Simulation summary

- O at the coincidence interface of Ir(111) with O-terminated α-quartz SiO2(0001), substituting on the most open Ir site, one solute atom per 0.83 nm², matched at 13:4 surface cells, rotated by 13.9°, SiO2 strained by -0.4% and -0.4%: r²SCAN (remark: not checked against measurements; an idealized interface, with no sites tried inside the SiO2; the partner has distorted; the solute relaxes over 1 Å off that site) segregation energy from a substitutional site in bulk Ir (negative if bound) -2.27 eV
- gas-phase ion-pair dissociation e⁻ + SiOF(OH) → SiF(OH)⁺ + O⁻ + e⁻: ωB97M-V//ωB97X-D3(BJ) (remark: not checked against measurements) thermochemical threshold energy at 0 K 13.80 eV
- monoclinic HfO2 (P21/c), interstitial Cu, charge +2, spin 1/2, about Ci symmetry, nucleus: Hf with 7 O at 2.04 to 2.20 Å, 2.96 Å from the atom with the most spin, mean of 2 alike: DD-PBE0 on HSE06 geometries (remark: hardly checked against measurements for such a metal; the isotropic part lacks core polarization) isotropic ¹⁷⁷Hf hyperfine coupling a -3.74 MHz, axial ¹⁷⁷Hf hyperfine coupling b (A∥ = a + 2b) 0.15 MHz
- clean tungsten (110) surface, reaction Mo(CO)6 → Mo(CO)6* (between the inhibitors) at a full inhibitor layer of 2,2,6,6-tetramethyl-3,5-heptanedione (enol) (bound by Hthd → C11H19O2* + ½ H2; 1.3 per nm²), 1.48 nm² cell: rev-vdW-DF2//r2SCAN+rVV10 (remark: not checked against measurements; its electronic state is in doubt; the top may be a constrained point on the way into the layer) activation barrier (from the adsorbed state) 1.36 eV